First-principles data

tetragonal CrRaS2 in #129, (100) slab, t_film = 9.2 Å | r²SCAN | near-Fermi-level density of states (DOS, window half-width ≈ 0.2 eV) 0.312 states/eV per atom | electron spin polarization in an energy window around EF 100 % | max. atomic spin moment ms 3.593 μB
LaCu2P2, (10-11) film, about 12 Å thick (on the ordered crystal's own axes) | r²SCAN | electron work function 4.07 eV
AlB2P2As, thin (100)-oriented layer, around 9 Å in thickness, indices relative to the ordered structure's axes | HSE (remark: doubtful) | electron work function 5.00 eV
tetragonal AgRaSF in #129, (100) slab, t_film = 6.4 Å | GGA-PBEsol | E_surf 0.59 J/m^2
orthorhombic Au2ZnMgRb2Te4 in #21 | HSE | harmonic mean of the directional hole effective masses 0.599 mₑ | ΔE_mix vs. Cmme RbMgAuTe2 and Cmme RbZnAuTe2 0.443 meV per atom
Y8Ge5Sn in I-4, Al substituting for Ge (site 1 of 2), 10% Al | GGA-PBEsol | near-Fermi-level density of states (DOS, window half-width ≈ 0.4 eV) 0.469 states/eV per atom
monoclinic Nb2AsP in #5, W dopant on a Nb site (site 3 of 5), 1 of 16 replaced | LDA (remark: doubtful: it includes the strain energy of another functional's geometry) | energy of substitution 1.28 eV
eulytite (bismuth orthosilicate), vanadium dopant on a Bi site, 1 of 8 replaced | LDA | M_tot per cell 1.999 μB | max. atomic spin moment ms 1.752 μB
cubic GaRhLi2 in #216, neutral vacant Rh site, 32 atoms per supercell | GGA-PBEsol | near-Fermi-level density of states (DOS, window half-width ≈ 0.4 eV) 0.347 states/eV per atom
tetragonal PdLaSb2 in #129, (100) slab, t_film = 6.7 Å | PET-MAD-S 1.6 (machine-learned potential) | E_surf 0.87 J/m^2
trigonal TiZr3SeTe7 in #156, neutral Ti-on-Te antisite (site 6 of 7), 36 atoms per supercell | HSE06+D3(BJ) | near-Fermi-level density of states (DOS, window half-width ≈ 0.4 eV) 0.429 states/eV per atom
tetragonal Ni3Pd2PtFe4 in #99 | optB86b-vdW | near-Fermi-level density of states (DOS, window half-width ≈ 0.4 eV) 1.010 states/eV per atom | electron spin polarization in an energy window around EF -48.30 % | max. atomic spin moment ms 2.811 μB